First-principles data

At the r2SCAN+rVV10 level, SiH(NMe2)3 adsorbed on fluorinated α-Al2O3(0001), with 15.3 bridging F per nm² (not dissociated, surface concentration 0.73E14 cm-2) (remark: not checked against measurements) shows an adsorption energy, negative when adsorption is favourable of -0.49 eV.
At the harmonic transition-state theory on rev-vdW-DF2 level, the splitting of adsorbed CH4 into adsorbed CH3 and one hydrogen adatom on the nitrogen-terminated (10-11) plane of epsilon-phase TaN (remark: this method missed its lab check on barriers) shows a log10(k1/s⁻¹), forward step, T = 200 °C of 10.0, a log10(k1/s⁻¹), forward step, T = 300 °C of 10.4, a log10(k1/s⁻¹), forward step, T = 400 °C of 10.7, a log10 of the backward rate constant in site⁻¹ s⁻¹ at 300 °C and unit coverages of 3.0 and a log₁₀ of the surface reaction probability per collision from the gas phase at 300 °C of -0.5.